We ran ωB97M-V/SMD//B3LYP-D4 on the aqueous cleavage of the Si-O bond of SiH(SiH3)2-OH (a cluster model of silicon) by F⁻ (3 further explicit waters, etchant at 1 mol/L, associative path) (remark: this method missed its lab check) and found that its Gibbs free energy barrier at 25 °C (largest rise from the reactants or any preceding minimum) is 83.5 kJ mol⁻¹, its log₁₀(k<sub>TST</sub>/s⁻¹) per bond (25 °C, [etchant] = 1 M) is -1.8 and its log k<sub>2</sub> (Eyring, per bond, k<sub>2</sub> in M⁻¹ s⁻¹, 25 °C, infinite dilution) is -1.8.

When HF-induced Si–H bond rupture in Si(OH)<sub>3</sub>-H in aqueous media (3 additional explicit H₂O, etchant at 1 mol L⁻¹, alternative pathway (associative) rather than the lowest found) is calculated with ωB97M-V/C-PCM//B3LYP-D4 (remark: this method missed its lab check), the Gibbs free energy barrier at 25 °C (largest rise from the reactants or any preceding minimum) is 82.9 kJ mol⁻¹.